Computed values

Crystal  Symmetry  Case  Method  Remark  Isotropic ⁶⁹Ga hyperfine coupling a [MHz]  Axial ⁶⁹Ga hyperfine coupling b (A∥ = a + 2b) [MHz]
wurtzite GaN  P63mc  In on Ga's site next to interstitial F, charge 0, spin 1/2, about C1 symmetry, nucleus: Ga with 4 N at 1.93 to 1.99 Å and 1 F at 2.01 Å, 1.99 Å from the atom with the most spin  HSE06  this charge is never the stable one; the isotropic part lacks core polarization  -58.3  -1.45